We ran r2SCAN-D4/SMD//B3LYP-D4 on the aqueous GeH(SiH3)2-OH + HF reaction (Ge–O cleavage, SiGe cluster model) (3 further explicit waters, etchant at 1 mol/L, associative path) (remark: this method missed its lab check; the change with temperature is unreliable) and found that its log10 of the Eyring rate per bond in s⁻¹ (80 °C, 1 mol/L of etchant) is 3.7.
We ran RPBE ΔSCF on r2SCAN+rVV10 geometries on a surface Ti atom (bonded to 8 Si, and to O of the adsorbate; 0.1 Å above the adsorbate-free surface's top heavy atom; one of 2 alike) beside intact adsorbed Ti(OiPr)4 on clean (001) face of TiSi2 in the C54 structure (coverage 0.64 per nm²) (remark: its lab check passed, but had no case like this; the thin slab distorts; the surface is metastable, as it has a lower form; its calibration, in a metal, may not carry over) and found that its core-level Ti 2p3/2 binding energy (from the Fermi level, calibrated to one measured line) is 454.22 eV.
We ran PBEsol ΔSCF on r2SCAN+rVV10 geometries on a surface O atom (bonded to Al, and to W of the adsorbate; 0.5 Å above the adsorbate-free surface's top heavy atom) beside the adsorbed product of the step WF5* → WF4* + F* (earlier: WF6 dissociates at its bond to F) on clean α-Al2O3(0001) (coverage 0.73 per nm²) (remark: its lab check passed, but had no case like this; the product may have lower forms; less sure, as electrons probably drifted into a level that the hole pulls down) and found that its core-level O 1s binding energy (from the vacuum level of the adsorbate-free surface, calibrated to one measured line) is 537.47 eV and its core-level O 1s binding-energy shift (relative to the substrate's own line) is 2.00 eV.
We ran HSE06 on r2SCAN geometries on an O atom (bonded to 1 In and 3 Zn at 1.95 to 2.16 Å) in non-crystalline In-Zn oxide of metal composition In:Zn = 1:2 (defect-free, quenched sample 6) (remark: such values missed their lab check; a learned potential made the glass) and found that its quadrupole coupling C_Q of ¹⁷O is 2.33 MHz.